Calculated properties

Ba6Lu2Mo3O18 [R-3m] by r2SCAN -> 5p orbital population per Ba atom (occupied states) 5.9, normalized first moment of the occupied Ba 5p projected density of states about the VBM -10.74 eV, 5d orbital population per Lu atom (occupied states) 1.4, normalized first moment of the occupied Lu 5d projected density of states about the VBM -2.59 eV, 4f orbital population per Lu atom (occupied states) 14, normalized first moment of the occupied Lu 4f projected density of states about the VBM -1.58 eV
tetragonal Al4Pt3RuY2 [P-4m2] by r2SCAN -> 3p orbital population per Al atom (occupied states) 2.2, occupied Al 3p band center relative to the Fermi level -3.40 eV
Rb3LiTl2I6 [C2/m] by r2SCAN+rVV10 -> 4p orbital population per Rb atom (occupied states) 6.0, normalized first moment of the occupied Rb 4p projected density of states about the VBM -10.11 eV, 6s orbital population per Tl atom (occupied states) 2.0, normalized first moment of the occupied Tl 6s projected density of states about the VBM -3.71 eV, 6p orbital population per Tl atom (occupied states) 1.0, 5p orbital population per I atom (occupied states) 5.6
LaNiRhAl2 [P4/nmm] by r2SCAN -> 5d orbital population per La atom (occupied states) 2.2, occupied La 5d band center relative to the Fermi level -2.52 eV, 4f orbital population per La atom (occupied states) 0.2, occupied La 4f band center relative to the Fermi level -1.77 eV, 3d orbital population per Ni atom (occupied states) 8.9, occupied Ni 3d band center relative to the Fermi level -1.80 eV